{"compound": "manganese selenide", "space_group": "#166", "system": "+1.5% biaxial strain in the (0001) plane", "method": "AM05+U", "maximum spin magnetic moment on a single atom [μ_B]": 4.479}
{"compound": "PbFeMoO5", "space_group": "P-1", "method": "DFT-r2SCAN", "maximum spin magnetic moment on a single atom [μ_B]": 3.580}
{"compound": "Na6MnO4", "space_group": "P63mc", "method": "DFT-r2SCAN", "maximum spin magnetic moment on a single atom [μ_B]": 4.340}
{"compound": "Mn2SeTe", "space_group": "P-6m2", "system": "+1.6% biaxial strain in the (0001) plane, other dimensions held", "method": "rev-vdW-DF2", "maximum spin magnetic moment on a single atom [μ_B]": 3.995}
{"compound": "KSrFeO₃", "space_group": "#64", "method": "DFT-r2SCAN", "maximum spin magnetic moment on a single atom [μ_B]": 3.850}
{"compound": "Cs₂MnTe₂", "space_group": "#72", "system": "-4.5% uniaxial strain along [010]", "method": "DFT (LDA)", "maximum spin magnetic moment on a single atom [μ_B]": 4.679}
{"compound": "nickel chromate", "space_group": "#62", "method": "DFT-r2SCAN", "maximum spin magnetic moment on a single atom [μ_B]": 1.580}
{"compound": "CrSBr", "system": "sheet, +2.4% uniaxial strain in its plane, at right angles to a shortest lattice vector, other dimensions held", "method": "MS2", "maximum spin magnetic moment on a single atom [μ_B]": 2.763}